Simulation summary

| Compound | Functional | Remark | Harmonic free energy of adsorption at 10 Pa (200 °C) [eV] | Harmonic free energy of adsorption at 10 Pa (300 °C) [eV] | Harmonic free energy of adsorption at 10 Pa (400 °C) [eV] |
|---|---|---|---|---|---|
| adsorbed WOF$_2$ on Si-terminated tetragonal WSi$_2$(112) | r2SCAN+rVV10//rev-vdW-DF2 | the same calculation in rev-vdW-DF2 missed its lab check on binding energies; some starts fell apart, so it may be short-lived | -2.46 | -2.17 | -1.89 |